First-principles data

Formula	Symmetry	System	Theory	Remark	Result
zinc-blende aluminum arsenide	-	Ni replacing Al, neutral defect with 3 unpaired electrons, concentration 1 × 10²⁰ cm⁻³	HSE06 (partly with r2SCAN force constants) + T-matrix and Boltzmann transport	the same calculation in r2SCAN missed its lab check; leaves out scattering by the defect's spin or reorientation	mean defect-induced phonon scattering rate at 0.5 THz 0.014 ns⁻¹; mean defect-induced phonon scattering rate at 1 THz 0.24 ns⁻¹; mean defect-induced phonon scattering rate at 1.5 THz 1.7 ns⁻¹; mean defect-induced phonon scattering rate at 2 THz 28 ns⁻¹; mean defect-induced phonon scattering rate at 3 THz 53 ns⁻¹; mean defect-induced phonon scattering rate at 4 THz 47 ns⁻¹
wurtzite gallium nitride	P6_3mc	Li replacing Ga, neutral defect with 2 unpaired electrons, concentration 1 × 10²⁰ cm⁻³	PBEsol (partly with r2SCAN force constants) + T-matrix and Boltzmann transport	the same calculation in r2SCAN missed its lab check; leaves out scattering by the defect's spin or reorientation; the change in the bonds probably reaches beyond the atoms calculated; from a small supercell, whose images affect the defect strongly; sensitive to a small gap between the defect's levels	mean defect-induced phonon scattering rate at 1 THz 0.33 ns⁻¹; mean defect-induced phonon scattering rate at 1.5 THz 1.6 ns⁻¹; mean defect-induced phonon scattering rate at 2 THz 4.7 ns⁻¹; mean defect-induced phonon scattering rate at 3 THz 22 ns⁻¹; mean defect-induced phonon scattering rate at 4 THz 69 ns⁻¹; mean defect-induced phonon scattering rate at 6 THz 80 ns⁻¹
cubic boron arsenide	F-43m	Co interstitial defect, defect charge +1, spin moment 2 μ_B, concentration 1·10²⁰ cm⁻³, neglecting scattering by free electrons and holes	PBEsol (partly with r2SCAN force constants) + T-matrix and Boltzmann transport	the same calculation in r2SCAN missed its lab check on dopants that give free carriers; leaves out scattering by the defect's spin or reorientation; from a small supercell, whose images affect the defect strongly	mean defect-induced phonon scattering rate at 1.5 THz 0.22 ns⁻¹; mean defect-induced phonon scattering rate at 2 THz 0.86 ns⁻¹; mean defect-induced phonon scattering rate at 3 THz 9.6 ns⁻¹; mean defect-induced phonon scattering rate at 4 THz 110 ns⁻¹; mean defect-induced phonon scattering rate at 6 THz 84 ns⁻¹; mean defect-induced phonon scattering rate at 8 THz 30 ns⁻¹
alpha-gallium oxide	-	Cu replacing Ga, neutral defect with 2 unpaired electrons, concentration 1 × 10²⁰ cm⁻³	HSE06 (partly with r2SCAN force constants) + T-matrix and Boltzmann transport	the same calculation in r2SCAN missed its lab check; leaves out scattering by the defect's spin or reorientation	mean defect-induced phonon scattering rate at 1.5 THz 0.13 ns⁻¹; mean defect-induced phonon scattering rate at 2 THz 0.47 ns⁻¹; mean defect-induced phonon scattering rate at 3 THz 2.9 ns⁻¹; mean defect-induced phonon scattering rate at 4 THz 14 ns⁻¹; mean defect-induced phonon scattering rate at 6 THz 17 ns⁻¹; mean defect-induced phonon scattering rate at 8 THz 14 ns⁻¹
bixbyite indium oxide	-	Zn replacing In, indium site with C2 site symmetry, charge +3, 2 unpaired electrons, no scattering by free carriers, 1e20 defects per cm³	r2SCAN + T-matrix and Boltzmann transport	this method missed its lab check on dopants that give free carriers; the defect's scattering is probably a little low; leaves out scattering by the defect's spin or reorientation; rough, as an atom is too loosely held to be harmonic; sensitive to a small gap between the defect's levels	mean defect-induced phonon scattering rate at 0.5 THz 7.9 ns⁻¹; mean defect-induced phonon scattering rate at 1 THz 240 ns⁻¹; mean defect-induced phonon scattering rate at 1.5 THz 43 ns⁻¹; mean defect-induced phonon scattering rate at 2 THz 32 ns⁻¹; mean defect-induced phonon scattering rate at 3 THz 99 ns⁻¹; mean defect-induced phonon scattering rate at 4 THz 120 ns⁻¹
alpha-alumina	-	Fe interstitial defect, defect charge +1, spin moment 3 μ_B, concentration 1·10²⁰ cm⁻³, neglecting scattering by free electrons and holes	PBEsol (partly with r2SCAN force constants) + T-matrix and Boltzmann transport	the same calculation in r2SCAN missed its lab check on dopants that give free carriers; the defect's scattering is probably a little low; leaves out scattering by the defect's spin or reorientation; sensitive to a small gap between the defect's levels	mean defect-induced phonon scattering rate at 2 THz 3.0 ns⁻¹; mean defect-induced phonon scattering rate at 3 THz 21 ns⁻¹; mean defect-induced phonon scattering rate at 4 THz 190 ns⁻¹; mean defect-induced phonon scattering rate at 6 THz 160 ns⁻¹; mean defect-induced phonon scattering rate at 8 THz 140 ns⁻¹; mean defect-induced phonon scattering rate at 12 THz 160 ns⁻¹
indium gallium zinc oxide	R3m	Au replacing In, ordered structure, neutral charge state, defect concentration 1×10²⁰ cm⁻³	PBEsol (partly with r2SCAN force constants) + T-matrix and Boltzmann transport	the same calculation in r2SCAN missed its lab check; the real, disordered material conducts heat much less well	mean defect-induced phonon scattering rate at 0.5 THz 0.032 ns⁻¹; mean defect-induced phonon scattering rate at 1 THz 0.50 ns⁻¹; mean defect-induced phonon scattering rate at 1.5 THz 2.9 ns⁻¹; mean defect-induced phonon scattering rate at 2 THz 6.4 ns⁻¹; mean defect-induced phonon scattering rate at 3 THz 41 ns⁻¹; mean defect-induced phonon scattering rate at 4 THz 55 ns⁻¹
B1 magnesium oxide	-	Pd replacing Mg, neutral defect with 2 unpaired electrons, concentration 1 × 10²⁰ cm⁻³	PBEsol (partly with r2SCAN force constants) + T-matrix and Boltzmann transport	the same calculation in r2SCAN missed its lab check; leaves out scattering by the defect's spin or reorientation	mean defect-induced phonon scattering rate at 2 THz 1.6 ns⁻¹; mean defect-induced phonon scattering rate at 3 THz 14 ns⁻¹; mean defect-induced phonon scattering rate at 4 THz 130 ns⁻¹; mean defect-induced phonon scattering rate at 6 THz 100 ns⁻¹; mean defect-induced phonon scattering rate at 8 THz 48 ns⁻¹; mean defect-induced phonon scattering rate at 12 THz 95 ns⁻¹